At the HSE06@PBE level, the (010) SiO₂ surface in Pna2₁, #33 (7.1 Å thick film) shows an IP of 9.36 eV. As measured, SiO2 (amorphous) has an ionisation energy of 9.4 eV.